{"compound": "N in place of one Si atom in the top plane of the Ni/Si-terminated NiSi(111) surface", "system": "axes b < a < c, N relaxes off the site", "method": "RPBE on rescaled rev-vdW-DF2 geometries", "remark": "the same calculation in rev-vdW-DF2 missed its lab check on pure metals", "substitution energy (N taken from gaseous NH3 minus 3/2 H2, Si returned to solid Si) [eV]": 1.57, "segregation energy (from the like site 4.9 Å deep, negative if this site is favored) [eV]": -2.53}
{"compound": "single Hf-for-Pt substitution 4.0 Å under the terminating Si plane of PtSi(011)", "system": "indices refer to a cell with b < a < c", "method": "BEEF-vdW on rescaled rev-vdW-DF2 geometries", "remark": "the same calculation in rev-vdW-DF2 missed its lab check on pure metals", "substitution energy (Hf taken from solid Hf, Pt returned to solid Pt) [eV]": 0.69}
{"compound": "substitutional Ag on the Rh site 3.3 Å below the Si-terminated (011) surface of MnP-type RhSi", "system": "indices refer to a cell with b < a < c", "method": "BEEF-vdW on rescaled rev-vdW-DF2 geometries", "remark": "the same calculation in rev-vdW-DF2 missed its lab check on pure metals", "substitution energy (Ag taken from solid Ag, Rh returned to solid Rh) [eV]": 2.25}
{"compound": "one Mn atom filling a monovacancy 2.5 Å beneath the Cu(110) surface", "method": "BEEF-vdW on rescaled rev-vdW-DF2 geometries", "remark": "the same calculation in rev-vdW-DF2 missed its lab check on pure metals", "substitution energy (Mn taken from a free Mn atom, Cu returned to solid Cu) [eV]": -3.02, "segregation energy (from the like site 3.7 Å deep, negative if this site is favored) [eV]": -0.09}